Task: estimate the DFT-PBEsol result for Sn5ZnP2BiAs in Amm2.
Answer: density of states N(E) averaged over approximately E_F ± 0.2 eV 0.439 states/eV per atom

Q: What does DFT-PBE give for Fe₃Sn in Fm3̄m, cubic?
A: The density of states N(E) averaged over approximately E_F ± 0.2 eV is 0.888 states/eV per atom, the average v_F is 3.303 10⁵ m/s, the degree of spin polarisation around E_F is -44.49 %, the G_Hill is 38.66 GPa, the Hill-averaged Young's modulus is 106.3 GPa and the C11 is 153.9 GPa.

Task: estimate the DFT-PBE result for Ta2AsP in Imm2 (-2% biaxial strain in the (001) plane).
Answer: density of states N(E) averaged over approximately E_F ± 0.2 eV 0.136 states/eV per atom, elastic strain energy 15.21 meV/atom and half-trace of the in-plane stress tensor (compression negative) -7.291 GPa

Q: What does DFT-PBEsol give for TiIrGe₂ in Pmn2₁, orthorhombic?
A: The density of states N(E) averaged over approximately E_F ± 0.2 eV is 0.606 states/eV per atom.